DFT results

Compound, Space group, Method, ΔEf [eV atom⁻¹], measured
NaTl2V3F12, R-3m, r²SCAN+U, -2.93, -
LaNiRhGa, R3m, r²SCAN, -0.66, -
Ce3Th3O11, Pm, r²SCAN+U, -4.04, -
Mg3Pd4In, I4/mmm, r²SCAN, -0.71, -
GaF3, Fd-3m, r²SCAN, -2.88, "GaF3 (R-3c): formation enthalpy = -3.01 eV/atom (single crystal, 298 K)"
Na2LiNpBr6, R3, r²SCAN+rVV10, -1.80, -
Rb4Tc6S13, C2/c, r²SCAN, -0.97, -
FeAl, P21/m, r²SCAN, -0.22, "FeAl (B2, Pm-3m): formation enthalpy = -50 kJ/mol"
MgTiCo4, F-43m, r²SCAN, -0.11, -
KMnInF6, P-31c, r²SCAN+U, -2.93, -
Zr6SnC, R-3, r²SCAN, -0.42, -
CsDyCdSe3, Cmcm, r²SCAN+rVV10, -1.61, -
CsYVBr6, P312, r²SCAN+U+rVV10, -1.80, -
Y3Ag2Si3, Cmcm, r²SCAN, -0.66, -
Co2O3F, Cmce, r²SCAN+U, -1.18, -
Ba10Co7Ir3O30, Cm, r²SCAN+U, -1.95, -
Li2CrVSe4, P2/m, r²SCAN, -1.12, -
C13H14FIN2, P-1, r²SCAN+rVV10, -0.09, -
Ag3TcI2Cl6, C2/m, r²SCAN+rVV10, -0.70, -
RbAgSn2Br6, R3, r²SCAN+rVV10, -0.94, -
Sc2Co5AlB2, P4/mbm, r²SCAN, -0.51, -
BaYCu2Ge2, P-3m1, r²SCAN, -0.61, -
Zr2Ni2GaBi, I-42d, r²SCAN, -0.62, -
KLiP2O6, C2/c, r²SCAN, -2.46, -